Computed values

NiMg$_4$O$_5$ [R$\bar{3}$m]
functional: harmonic phonons (r²SCAN+U, with PBEsol+U's Born charges)
lowest ω$_{opt}$(Γ) (r2SCAN+U, < 0 if imaginary): 70 cm⁻¹
r2SCAN+U maximum zone-center phonon frequency without the nonanalytic correction: 711 cm⁻¹
wavenumber of the softest cell-doubling mode from r²SCAN+U (negative when imaginary): 35 cm⁻¹
frequency of the most unstable phonon mode from r²SCAN+U (negative, or 0 if all modes are stable): 0 cm⁻¹
maximum phonon frequency (r2SCAN+U): 717 cm⁻¹
average phonon frequency (r2SCAN+U): 386 cm⁻¹

In$_2$PtBa$_2$As$_3$ [P$\bar{6}$m2]
functional: r²SCAN+rVV10
calculated density: 6.79 g/cm³
ΔE vs. competing phases: 54 meV atom⁻¹
E$_{coh}$ per atom: 4.05 eV/atom
DOS at E$_F$: 0.38 per eV per atom

LiCaN [Pna21], temperature: 300
functional: Boltzmann equation in PET-MAD, on a structure that the potential relaxed and DFT didn't
mean lattice thermal conductivity κ$_L$ at 300 K (BTE, machine learning potential): 2.36 W/(m K)
maximum directional lattice thermal conductivity κ$_{lat}$ at T = 300 K (BTE with MLIP force constants): 2.86 W/(m K)
phonon thermal conductivity κ$_{ph}$ in the direction where it is lowest, from the Boltzmann equation with an ML potential at 300 K: 1.71 W/(m K)
max/min LTC anisotropy at 300 K (MLIP-BTE): 1.67
MLIP-BTE average κ$_{lat}$ at 300 K with no isotope scattering: 2.37 W/(m K)
average phonon linewidth-to-frequency ratio at 300 K from the Boltzmann transport equation with a machine-learned interatomic potential: 3.55 %

aluminum(III) oxide [R$\bar{3}$c], temperature: 300, grain: 20
functional: Boltzmann equation in PET-MAD, on a structure that the potential relaxed and DFT didn't
mean lattice thermal conductivity κ$_L$ at 300 K (BTE, machine learning potential): 31.22 W/(m K)
maximum directional lattice thermal conductivity κ$_{lat}$ at T = 300 K (BTE with MLIP force constants): 33.78 W/(m K)
phonon thermal conductivity κ$_{ph}$ in the direction where it is lowest, from the Boltzmann equation with an ML potential at 300 K: 29.94 W/(m K)
max/min LTC anisotropy at 300 K (MLIP-BTE): 1.13
MLIP-BTE average κ$_{lat}$ at 300 K with no isotope scattering: 31.26 W/(m K)
average phonon linewidth-to-frequency ratio at 300 K from the Boltzmann transport equation with a machine-learned interatomic potential: 0.80 %
observed: thermal conductivity 40 W/(m K) (α, approximate)